When an O atom (of a hydroxyl; neighbours Ga at 1.96 Å (which has 4 O), Ga at 2.15 Å (6 O), Ga at 2.25 Å (5 O); H at 0.979 Å; 0.98 Å from the defect) at interstitial H (charge +1; as a hydroxyl; nearest metals Ga at 2.5 Å, Ga at 2.7 Å, Ga at 2.8 Å, Ga at 2.8 Å and Ga at 2.8 Å) in amorphous Ga2O3 is calculated with r2SCAN with a full core hole (remark: such values missed their lab check; a learned potential made the glass), the shift of the onset of the O K-edge absorption (relative to the same atom without the defect) is 1.89 eV and the shift of the centroid of the O K-edge absorption (relative to the same atom without the defect) is 0.85 eV.